First-principles data

## Sn2Si4C5Ge (#6), +2.4% axial strain in the [100] direction
PBEsol results
atomic volume: 13.3 Å^3/atom

## ordered W0.5Mo0.5O3 (#74)
PBEsol results
remark: without LO-TO splitting
highest-frequency Γ mode without LO–TO splitting: 1035 cm⁻¹

## Bi5SbSeTe8, freestanding sheet, uniaxial Δa/a_0 = +1.5% at fixed transverse dimensions, with a the shortest lattice vector
PBE0@PBE results
EA: 4.17 eV

## TiSi (titanium silicide) (#65), Cmmm symmetry prior to relaxation
SCAN results
remark: doubtful: it includes the strain energy of another functional's geometry
ΔE (vs. Pnma phase): 262.5 meV/atom